Within LDA, Cu3In in Pm-3m is found to have a theoretical band-gap energy of 0.0 eV.
Within PBEsol, HfZrAg2Sn4 in P4mm is found to have a theoretical band-gap energy of 0.0 eV.
Li2Lu2Pd2SiGe in P3m1 (3 + 3 superlattice) was studied in HSE06, where its theoretical band-gap energy equals 0.6 eV.
Within LDA, TiAu2 in I4/mmm is found to have a theoretical band-gap energy of 0.0 eV.
BaLiCuO2 in P-4m2 (2 + 2 superlattice) was studied in HSE06, where its theoretical band-gap energy equals 3.4 eV.
Within HSE06, zirconium disulphide in Fm-3m is found to have a theoretical band-gap energy of 0.6 eV. In experiments on ZrS2 (phase not stated), the band gap is 1.68 eV (single crystal, 298 K, indirect, E perpendicular to c, optical transmission).
Within r²SCAN50, LiCuSiS3 in P1 (2 + 2 superlattice) is found to have a theoretical band-gap energy of 5.5 eV.
Co8N in Fm-3m was studied in HSE06, where its theoretical band-gap energy equals 0.0 eV.
Within r²SCAN+D3(BJ), a sheet of GaAlSeS is found to have a theoretical band-gap energy of 2.4 eV.
HfIn3 in I4/mmm was studied in TM, where its theoretical band-gap energy equals 0.0 eV.
Within r2SCAN, NiPtO4 in P-3m1 (3 + 3 superlattice) is found to have a theoretical band-gap energy of 0.4 eV.
Within N12-SX, Sn2SeS in P-1 (2 + 2 superlattice) is found to have a theoretical band-gap energy of 0.8 eV.
Within HSE06, Mg2Zn2SSe3 in Fmm2 (1 + 1 superlattice) is found to have a theoretical band-gap energy of 3.0 eV.
Within DD-r²SCANH, IrTeF in P3m1 is found to have a theoretical band-gap energy of 1.5 eV.
aluminium diboride in P6/mmm was studied in HSE06, where its theoretical band-gap energy equals 0.0 eV.
galena (PbS) in Fm-3m was studied in GW (G0W0 from r²SCAN), where its theoretical band-gap energy equals 0.8 eV. Experiment gives it a band gap of 0.41 eV (direct).
Ti2Co4CuRh in P4/mmm (2 + 2 superlattice) was studied in r2SCAN (remark: doubtful), where its theoretical band-gap energy equals 0.0 eV.
Within GW (G0W0 from r²SCAN), beta-cristobalite silicon(IV) oxide in I-42d is found to have a theoretical band-gap energy of 9.1 eV. When SiO2 (quartz, P3121) is measured, the band gap is 9.0 eV (approximate).
Within r2SCAN, CaMgPb2P4 in I-4 (1 + 1 superlattice) is found to have a theoretical band-gap energy of 0.8 eV.
Within r²SCAN+rVV10, C15 TiCr2 is found to have a theoretical band-gap energy of 0.0 eV.
MnRhZn2 in P4/mmm was studied in HSE06, where its theoretical band-gap energy equals 0.0 eV.
Within HSE06, Ag2ScAlO4 in P2/c (2 + 2 superlattice) is found to have a theoretical band-gap energy of 3.0 eV.
TiNbAl2 in P4/mmm (3 + 3 superlattice) was studied in HSE06, where its theoretical band-gap energy equals 0.0 eV.
MgCu2SnTe4 in P-42m was studied in HSE06, where its theoretical band-gap energy equals 0.0 eV.